DFT results

We ran ωB97M-V//ωB97X-D3(BJ) on gaseous TiCl2Br (name: bromodichlorotitanium) and found that its Ti 3d share of the extra electron's orbital in the relaxed anion is 84 %, its Br 4p share of the extra electron's orbital in the relaxed anion is 6 %, its Cl 3p share of the extra electron's orbital in the relaxed anion is 4 %, its share of the extra electron's orbital in the relaxed anion that lies outside the free atoms' occupied shells is 6 % and its root-mean-square radius of the extra electron's orbital in the relaxed anion is 1.2 Å.
We ran PBE0-D3(BJ) on r²SCAN+rVV10 geometries on the reaction Si-H + HF → Si-F + H2 of one molecule with one Si-H bond in non-crystalline SiC hydrogenated to 42 at.% H (cell formula Si40C44H60) (single representative site, d(Si–H) = 1.51 Å, attacked Si coordination: 1 H + 3 C, leaving H coordination: 1 Si) (remark: not checked against measurements; the glass is a bond-switching model) and found that its energy of the molecule beside the bond before it reacts (relative to the free gas and the empty glass) is -0.28 eV.
When the reaction C2H3O2* + H2 → AcOH + H* at a full inhibitor layer of acetic acid (bound by AcOH + OH* → C2H3O2* + H2O; 4.1 per nm²) on amorphous TiO2 with 4.1×10¹⁴ OH/cm² (supercell area of 1.46 nm²) is calculated with rev-vdW-DF2//r²SCAN+rVV10 (remark: r2SCAN+rVV10 missed its lab check on layers' densities and losses; one patch of a glass that a learned potential made), the reaction energy (from the separated reactants to the adsorbed products) is 1.11 eV, the reaction energy (from the separated reactants to the separated products) is 2.18 eV and the desorption energy of the gaseous product is 1.07 eV.
When the gas-phase dissociation Ta(NtBu)Cl⁻ → Ta(NtBu) + Cl⁻ is calculated with ωB97M-V//ωB97X-D3(BJ) (remark: not checked against measurements), the dissociation energy at 0 K is 2.71 eV.